Simulation summary

r2SCAN+U gives silver manganese fluoride (AgMnF3) in R-3 a formation energy of -2.2 eV/atom. r2SCAN meta-GGA gives lutetium(III) telluride in Fddd a formation energy of -1.6 eV/atom. r2SCAN meta-GGA gives MgNiBi intermetallic in Pnma an average volume per atom of 20 Å³ per atom. r2SCAN meta-GGA predicts that CoNi4Zn2Al3 intermetallic in P4/mmm (spin polarization neglected) has a mass density of 7.25 g/cm^3, a cohesive energy of 4.18 eV/atom and a density of states at the Fermi level of 0.46 per eV per atom. r2SCAN+rVV10 predicts that strontium calcium manganese phosphide (SrCa2Mn6P6) in R-3 has a mass density of 3.81 g/cm^3, a decomposition energy (negative if stable) of 15 meV per atom and a cohesive energy of 4.21 eV/atom. Measurements on Cu2ZnGeS4 (orthorhombic, Pmn21) find a density of 4.35 g/cm³. r2SCAN+rVV10 predicts that kesterite CZGS has a mass density of 4.46 g/cm^3 and a cohesive energy of 3.86 eV/atom. r2SCAN+D4 predicts that H2PO2Cl in P1 has a formation energy of -1.2 eV/atom. HSE06 hybrid DFT predicts that lanthanum manganese vanadium oxide (La2MnVO6) in P2_1/c has a computed electronic band gap of 2.1 eV. r2SCAN meta-GGA predicts that lithium chromium fluoride (Li2CrF6) in P4_2/mnm has a computed electronic band gap of 0.6 eV. r2SCAN meta-GGA predicts that Li2Fe3Ni9P7 in P-6 has a total magnetic moment per atom of 0.0 μB/atom. r2SCAN meta-GGA gives lead(IV) sulfide in I4/mcm an average volume per atom of 24 Å³ per atom. rev-vdW-DF2 gives cesium tantalum iodide (Cs2Ta3I9) in C2/m a mass density of 6.10 g/cm^3 and a decomposition energy (negative if stable) of 18 meV per atom.